Simulation summary

DFT-PBE predicts that the (100) surface of BeCdSn2P4 (I-4) (8.5 Å film) has a surface energy of 0.7 J/m².
DFT (LDA) gives ZrTi2N3 (I4/mmm, No. 139) (remark: doubtful: it includes the strain energy of another functional's geometry) a formation energy of -2.2 eV per atom.
DFT-PBE predicts that the (010) surface of Ga2AlAsSb2 (Imm2) (6.4 Å film) has an electron affinity of 4.7 eV.
DFT-PBE predicts that the (11-20) face of Ta2BP (R-3m, No. 166) (5.0 Å thick) (remark: doubtful: it includes the strain energy of another functional's geometry) has a surface energy of 2.5 J/m².
DFT-r2SCAN predicts that a neutral S vacancy (VS) (10-fold site) in AgTaS3 (Cmcm, No. 63) (supercell size: 30 atoms, reference: pure elements) (remark: doubtful: it includes the strain energy of another functional's geometry) has a formation energy of 1.9 eV.
RPBE gives the (001) face of Sc2AlN3 (I4/mmm, No. 139) (19.6 Å thick) an ionization potential of 2.7 eV.
MACE-MPA-0 (machine-learned potential) predicts that InGa3Sb4 (P-43m, No. 215) has a longitudinal speed of sound in a polycrystal of 3.811 km/s, a transverse speed of sound in a polycrystal of 2.072 km/s and an elastic Debye temperature of 218.2 K.
HSEsol gives MoSeTe (P6_3mc, No. 186) a theoretical band gap of 0.9 eV.
DFT-PBE gives the (010) face of FeCoB (Ima2, No. 46) (5.0 Å thick) a density of states within about 0.2 eV of the Fermi level of 0.847 states/eV per atom, a spin polarisation near the Fermi level of -49.67 % and a largest spin moment on one atom of 2.538 μB.
GFN1-xTB (tight binding) gives Sn5Si2Ge3 (R3m) a volume of 28 Å³ per atom.
DFT-PBE predicts that the (100) face of W3Ge2Si4 (Fmm2, No. 42) (4.6 Å thick) has a mean distance to the nearest neighbour of 2.560 Å, a distance between the film's outermost nuclei of 3.198 Å and a shortest distance between two atoms of 2.480 Å.
PET-OMat-S (machine-learned potential) gives ScTaRu2Si2 (Pmn2_1, No. 31) a volume of 15 Å³ per atom.
PET-OMat-S (machine-learned potential) predicts that a neutral native Ti interstitial (Ti_i) in titanium disulfide (P-3m1, No. 164) (supercell of 27 atoms, under titanium-rich conditions) (remark: doubtful: it includes the strain energy of another functional's geometry) has a formation energy of -2.7 eV.
HSE06@PBE gives the (100) face of germanium diselenide (Fdd2, No. 43) (6.9 Å thick) an electron affinity of 4.0 eV.
DFT-r2SCAN predicts that the (10-10) face of aluminum nitride (8.1 Å thick) has an ionization potential of 5.8 eV. In the lab, AlN (P63mc) shows an ionisation energy of 9.5 eV (air-exposed epitaxial film, unchanged after sputter and anneal, synchrotron ARUPS).
PET-MAD-S 1.6 (machine-learned potential) gives the (010) face of Ga5As4Sb (Cm, No. 8) (6.2 Å thick) a surface energy of 0.7 J/m².
DFT-PBEsol predicts that the (100) face of rutile tin dioxide (9.5 Å thick) has a surface energy of 1.3 J/m².
DFT (LDA) predicts that W2SSe3 (P3m1) has a theoretical widest gap near the Fermi level of 0.776 eV and a theoretical gap between filled and empty levels of 0.776 eV.
DFT-PBE predicts that the (100) face of Ni2InSb (Pmn2_1, No. 31) (3.8 Å thick) has a density of states within about 0.2 eV of the Fermi level of 0.880 states/eV per atom.
TPSS gives tantalum pentoxide (Cmmm, No. 65) a theoretical widest gap near the Fermi level of 2.358 eV and a theoretical gap between filled and empty levels of 2.358 eV. Measurements on Ta2O5 (phase not stated) find a band gap of 3.9 eV.
HSE06+D3(BJ) predicts that Bi2SeSI2 (Pmc2_1, No. 26) (remark: doubtful: it includes the strain energy of another functional's geometry) has an energy of mixing from BiSI and BiSeI in the Pnma structure of 5.038 meV/atom.
DFT-PBE predicts that the (001) face of scheelite-type lead molybdate (15.4 Å thick) has a surface energy of 0.2 J/m².
AM05 predicts that Bi2P2Te2S (P2/m, No. 10) has a volume of 26 Å³ per atom.
DFT (LDA) gives RuIr (P4/mmm, No. 123) (remark: doubtful) a density of states within about 0.4 eV of the Fermi level of 0.887 states/eV per atom.